Simulation summary

crystal & space group & case & theory & remark & surface energy [J/m²] \\
\hline
Sc3BC3(110) & #123 & d_slab = 9.3 Å & GGA-PBEsol & - & 1.3 \\
Cu4Al(100) & #87 & d_slab = 8.6 Å & EAM (force field) & - & 1.6 \\
MgZnGa(110) & #12 & d_slab = 11.1 Å & LDA & doubtful: it includes the strain energy of another functional's geometry & 1.1 \\
CaPtAl(100) & #129 & d_slab = 4.2 Å & MS0 & doubtful: it includes the strain energy of another functional's geometry & 1.1 \\
RuBiSb(010) & #14 & d_slab = 10.2 Å & GGA-PBEsol & - & 1.2 \\
MgC2 & P42/mnm & (110) surface, 11.1 Å film & PET-MAD-S 1.6 (machine-learned potential) & - & 0.8 \\
In5P2As3 & C2 & (100) surface, 4.7 Å film & HSE06 & - & 0.9 \\
BaTiRhP2(100) & #119 & d_slab = 7.9 Å & GGA-PBEsol & - & 1.4 \\
Au3Cu2Ge(110) & #123 & d_slab = 4.4 Å & r2SCAN+SOC & doubtful: it includes the strain energy of another functional's geometry & 1.0 \\
Nb2Co3Ge & P63/mmc & (10-10) surface, 12.6 Å film & r²SCAN & - & 2.9 \\
MgY3Pd2CuAl2(010) & #38 & d_slab = 6.2 Å & r2SCAN+rVV10 & - & 1.6 \\
Ti2V2Ir & I4/mmm & (101) surface, 11.9 Å film & r²SCAN & - & 2.6 \\
AgSO4 & I-4 & (100) surface, 8.8 Å film & LDA & - & 0.3 \\
KZrF5(001) & #71 & d_slab = 13.7 Å & HSE06 & - & 0.2 \\
Zr4FeCu3(110) & #123 & d_slab = 11.3 Å & HSE03 & doubtful: it includes the strain energy of another functional's geometry & 1.7 \\
CaPtH4(100) & #71 & d_slab = 3.9 Å & HSE06 & - & 0.4 \\
RhBi2(110) & #2 & d_slab = 9.7 Å & r2SCAN+SOC & doubtful: it includes the strain energy of another functional's geometry & 0.4 \\
Ti3Ir2CuGaAl2(010) & #38 & d_slab = 6.2 Å & vdW-DF-C09 & doubtful: it includes the strain energy of another functional's geometry & 2.8 \\
β-TaNO(110) & #14 & d_slab = 3.5 Å & GGA-PBEsol & - & 1.5 \\
Pt5Cu2Ga(100) & #55 & d_slab = 10.7 Å & BEEF-vdW & doubtful: it includes the strain energy of another functional's geometry & 1.7 \\
SrHfSb2(11-20) & #166 & d_slab = 4.2 Å & PET-OMat-S (machine-learned potential) & - & 0.5 \\
Lu2S2Te(010) & #71 & d_slab = 7.8 Å & HISS & doubtful: it includes the strain energy of another functional's geometry & 0.5 \\
KNa2CrO4 & I-42m & (100) surface, 8.6 Å film & PET-OMat-S (machine-learned potential) & - & 0.5 \\
MgAgBi(110) & #216 & d_slab = 7.0 Å & GGA-PBEsol & - & 0.6 \\
Cs2AuMnBr6(100) & #139 & d_slab = 15.4 Å & r²SCAN & - & 0.1 \\
CoPdP(100) & #129 & d_slab = 5.3 Å & r2SCAN+rVV10 & - & 2.1 \\
Y2Ni2Cu3 & C2/m & (100) surface, 13.2 Å film & GGA-PBEsol & - & 1.3 \\
Zr5Ga3(101) & #140 & d_slab = 9.5 Å & GGA-PBEsol & - & 1.8 \\
Au3O4 & P21/c & (001) surface, 8.1 Å film & r²SCAN & - & 1.3 \\
RbNbAsO5Cl(100) & #129 & d_slab = 10.0 Å & HSE06 & - & 0.5 \\
W5As4(110) & #87 & d_slab = 6.8 Å & r²SCAN & - & 1.2 \\
VSnO4 & I41md & (110) surface, 4.6 Å film & MACE-MPA-0 (machine-learned potential) & - & 0.9 \\